Within DFT-PBEsol, rhombohedral Ta2Ni8Cu2Zn5Al3 [R3m] is found to have a shear modulus of 45 GPa and a Young's modulus of 123 GPa. rhombohedral Re3Si(10-11) [R-3c] was studied in DFT-PBEsol (remark: perhaps lowered by a distortion), where its surface energy equals 2.53 J/m2. triclinic GaNbMoO7 [P-1] was studied in r2SCAN+rVV10, where its formation energy equals -2.39 eV/atom. Within r2SCAN+U, CeCu2O4 [I41/a] is found to have a bulk modulus of 174 GPa. Within r2SCAN+rVV10, trigonal ordered InSb0.5As0.5 [P3m1] is found to have a shear modulus of 24 GPa and a Young's modulus of 62 GPa. Within DFT-r2SCAN, monoclinic MnFeSi2 [P2_1] is found to have a volume of 11.3 Å³/atom. tetragonal BaPtI4(001) [I4/mcm] was studied in DFT-r2SCAN, where its ionization energy equals 6.27 eV. scheelite LuVO4 was studied in DFT-r2SCAN, where its net magnetic moment equals 0.00 μB/atom.